{"compound": "β-Sn3N4", "space_group": "P63/m", "method": "PET-OMat-S (machine-learned potential)", "elastic constant C44 [GPa]": 21.14}
{"compound": "MgZn3Se4", "space_group": "R3m", "method": "SevenNet-0 (machine-learned potential)", "elastic constant C44 [GPa]": 17.88}
{"compound": "Pt2Co3Ni3", "space_group": "P4mm", "method": "SevenNet-l3i5 (machine-learned potential)", "elastic constant C44 [GPa]": 133.4, "Poisson's ratio (Hill average)": 0.329, "longitudinal speed of sound in a polycrystal [km/s]": 5.335, "transverse speed of sound in a polycrystal [km/s]": 2.693, "elastic Debye temperature [K]": 391.6}
{"compound": "LaVZn2", "space_group": "P4/mmm", "method": "PET-OMat-S (machine-learned potential)", "remark": "not the ground state", "elastic constant C44 [GPa]": 41.02, "Poisson's ratio (Hill average)": 0.327}
{"compound": "Na2ClF", "space_group": "P4/mmm", "method": "PET-MAD-S 1.6 (machine-learned potential)", "elastic constant C44 [GPa]": 13.16, "Poisson's ratio (Hill average)": 0.261, "longitudinal speed of sound in a polycrystal [km/s]": 5.062, "transverse speed of sound in a polycrystal [km/s]": 2.880, "elastic Debye temperature [K]": 364.6}
{"compound": "In4P3Sb", "space_group": "P3m1", "method": "GGA-PBE", "elastic constant C44 [GPa]": 21.25}
{"compound": "Li4CoAuIn2", "space_group": "R3m", "method": "MACE-MPA-0 (machine-learned potential)", "elastic constant C44 [GPa]": 22.72}
{"compound": "Cd2AsCl", "space_group": "P3m1", "method": "AM05", "elastic constant C44 [GPa]": 5.93}
{"compound": "hcp Tc", "space_group": "P63/mmc", "method": "SevenNet-l3i5 (machine-learned potential)", "elastic constant C44 [GPa]": 52.37, "Poisson's ratio (Hill average)": 0.413, "longitudinal speed of sound in a polycrystal [km/s]": 5.716, "transverse speed of sound in a polycrystal [km/s]": 2.203, "elastic Debye temperature [K]": 304.3, "expt.": "Poisson's ratio 0.309 (hcp, polycrystal, 298 K), longitudinal speed of sound 6220 m/s (hcp, polycrystal, 298 K), transverse speed of sound 3270 m/s (hcp, polycrystal, 298 K), Debye temperature 411 K (A3)"}
{"compound": "Au2ScGaSe4", "space_group": "P-3m1", "method": "SevenNet-0 (machine-learned potential)", "elastic constant C44 [GPa]": 2.54, "Poisson's ratio (Hill average)": 0.404, "longitudinal speed of sound in a polycrystal [km/s]": 3.202, "transverse speed of sound in a polycrystal [km/s]": 1.285, "elastic Debye temperature [K]": 145.8}
{"compound": "Sn5Ge6Si3", "space_group": "R3m", "method": "GFN1-xTB (tight binding)", "elastic constant C44 [GPa]": 18.17, "Poisson's ratio (Hill average)": 0.364, "Vickers hardness (empirical estimate) [GPa]": 2.828, "longitudinal speed of sound in a polycrystal [km/s]": 4.213, "transverse speed of sound in a polycrystal [km/s]": 1.945, "elastic Debye temperature [K]": 218.3}
{"compound": "MnCd3", "space_group": "P4/mmm", "method": "PET-OMat-S (machine-learned potential)", "remark": "doubtful: it relaxed to a cell whose proportions differ from the given one's by over 8%", "elastic constant C44 [GPa]": 53.50, "highest zone-centre vibration of the computed cell [cm⁻¹]": 167.0, "Poisson's ratio (Hill average)": 0.274}